amorphous InGaZnO4 of low density (4.75 g/cm³), O atom (bonded to 2 In and 1 Zn at 1.93 to 2.12 Å), defect-free, quenched sample 4 by HSE06 on r2SCAN geometries (remark: such values missed their lab check; a learned potential made the glass) -> nuclear quadrupole coupling constant C_Q of ¹⁷O 5.39 MHz